Simulation summary

DFT (r2SCAN) predicts that interstitial Ag (Agᵢ) diffusion in zinc-blende ZnS [F-43m, cubic] (path: the lowest for long-range travel, charge +1) (remark: a rival form or path lies close; an unconfirmed saddle; it may have changed its form; not checked against measurements) has a migration barrier at +2% biaxial strain in the (001) plane in the most favourable orientation of 0.225 eV and a migration barrier at +1% strain under uniaxial stress along [110] in the most favourable orientation of 0.229 eV.